{"compound": "Pca2_1 HfO2:Sc with 6.25% Sc on the cation sublattice and 1.56% compensating plus 1.56% uncompensated V_O on the O sublattice", "system": "zero external stress, single Hf30Sc2O62 SQS cell, concerted ferroelectric switching via tetragonal geometry", "method": "LDA", "remark": "not checked against measurements", "transition-state energy for polarization switching, relative to the initial polar state [meV per formula unit]": 65.6, "energy of the switched state referenced to the as-built state, dopants staying on the same sites [meV per formula unit]": 14.1, "spontaneous polarisation along c, taken as half the switched charge [μC/cm²]": 53.2}
{"compound": "polar orthorhombic (Pca21) Hf0.5Zr0.5O2 with Mg on 3.12% of the cation sites and compensating vacancies on 1.56% of the O sites", "system": "(111) film at -3% biaxial strain, one quasi-random Zr16Hf15MgO63 cell, lowest unconstrained path found for polarization reversal in 32 formula units", "method": "PBEsol", "remark": "not checked against measurements; the path passes a structure below both polar states", "transition-state energy for polarization switching, relative to the initial polar state [meV per formula unit]": 18.1}
{"compound": "Ce-doped polar orthorhombic HfO2 (Pca2₁) with Ce on 9.38% of cation sites", "system": "stress-free boundary conditions, one quasirandom Hf29Ce3O64 simulation cell, whole-cell polarization switching that swaps polar and spacer layers", "method": "HSE06 on r2SCAN+rVV10 geometries", "remark": "not checked against measurements; may be too low, as this method's own top may lie elsewhere; another path to the same state is lower", "transition-state energy for polarization switching, relative to the initial polar state [meV per formula unit]": 36.0}
{"compound": "B4-type AlN with 16.7% of its cation sites occupied by La, columnar dopant ordering along the c axis", "system": "free of stress, Al40La8N48 per cell, coherent 180° polarization switching through the hexagonal layered form", "method": "r2SCAN", "remark": "not checked against measurements", "transition-state energy for polarization switching, relative to the initial polar state [meV per formula unit]": 357.3, "energy of the switched state referenced to the as-built state, dopants staying on the same sites [meV per formula unit]": -0.1, "spontaneous polarisation along c, taken as half the switched charge [μC/cm²]": 120.4}